one Y atom on free-standing pristine monolayer h-BN by rev-vdW-DF2 on r2SCAN+rVV10 geometries (remark: not checked against measurements) → barrier to cross the sheet from its landing position 5.86 eV